First-principles data

Compound  Symmetry  Case  Functional  Result
BaSbSi  No. 187  using the BaGeSi cell parameters  PBEsol  ρ0 × λ (∥ c) 26.83 10⁻¹⁶ Ω m²
HfNb2  No. 187  -  PBEsol  ρ0 × λ (∥ c) 10.40 10⁻¹⁶ Ω m²
HfRuRh2B  No. 123  -  r2SCAN  ρ0 × λ (∥ c) 9.421 10⁻¹⁶ Ω m²
Hf2CuH2  No. 139  -  r2SCAN  ρ0 × λ (∥ c) 11.46 10⁻¹⁶ Ω m²
PtRh  P4/mmm  -  PBEsol  ρ0 × λ (∥ c) 3.114 10⁻¹⁶ Ω m²
Ba2Al3Si  No. 187  -  r2SCAN  ρ0 × λ (∥ c) 156.0 10⁻¹⁶ Ω m²
W5Mo  No. 164  using the Ta5Mo cell parameters  PBEsol  ρ0 × λ (∥ c) 8.779 10⁻¹⁶ Ω m²
Zr2VC3  No. 139  -  r2SCAN  ρ0 × λ (∥ c) 12.31 10⁻¹⁶ Ω m²
MgYLu2O  P4/mmm  -  r2SCAN  ρ0 × λ (∥ c) 16.49 10⁻¹⁶ Ω m²
Ca2PtAuN  No. 123  using the Ca2NiAuN cell parameters  PBEsol  ρ0 × λ (∥ c) 8.695 10⁻¹⁶ Ω m²
AgPdZn2  No. 123  -  r2SCAN  ρ0 × λ (∥ c) 8.443 10⁻¹⁶ Ω m²
La2PtCuC  No. 123  -  r2SCAN  ρ0 × λ (∥ c) 7.958 10⁻¹⁶ Ω m²
Ta2MoWC2  P3m1  -  r2SCAN  ρ0 × λ (∥ c) 11.48 10⁻¹⁶ Ω m²
Ti4CoP  I422  -  r2SCAN  ρ0 × λ (∥ c) 12.29 10⁻¹⁶ Ω m²
CaAgIn  I4/mmm  -  r2SCAN  ρ0 × λ (∥ c) 132.2 10⁻¹⁶ Ω m²
BaNi3Zn2  No. 191  -  r2SCAN  ρ0 × λ (∥ c) 8.119 10⁻¹⁶ Ω m²
La2PdNiSb2  No. 187  -  r2SCAN  ρ0 × λ (∥ c) 210.2 10⁻¹⁶ Ω m²
NbCo2B2  I4/mmm  -  r2SCAN  ρ0 × λ (∥ c) 5.367 10⁻¹⁶ Ω m²
Y2S  No. 129  -  PBEsol  ρ0 × λ (∥ c) 25.66 10⁻¹⁶ Ω m²
SrPdRhGe2  No. 119  using the CaPdRhGe2 cell parameters  r2SCAN  ρ0 × λ (∥ c) 16.55 10⁻¹⁶ Ω m²
TaRu5  No. 123  -  r2SCAN  ρ0 × λ (∥ c) 13.05 10⁻¹⁶ Ω m²
NbVC  No. 129  -  r2SCAN  ρ0 × λ (∥ c) 18.95 10⁻¹⁶ Ω m²
Ba3InO  No. 221  +3% biaxial strain in (001), no Poisson relaxation  r2SCAN  ρ0 × λ (∥ c) 17.91 10⁻¹⁶ Ω m²; average in-plane normal stress (+ tensile, − compressive) 1.944 GPa
LaNiRuSi2  I-4m2  on the lattice of LaNiRuGe2  PBEsol  ρ0 × λ (∥ c) 10.24 10⁻¹⁶ Ω m²